Computed values

HSE06 gives W₂Zr₃O₁₀ (No. 14) a bulk modulus B of 247 GPa, a shear modulus (HSE06) of 116 GPa and a modulus of elasticity (HSE06) of 301 GPa.
HSE06 gives Mo₂ThBaRa₄O₁₂ (No. 2) a bulk modulus B of 105 GPa, a shear modulus (HSE06) of 39 GPa and a modulus of elasticity (HSE06) of 105 GPa.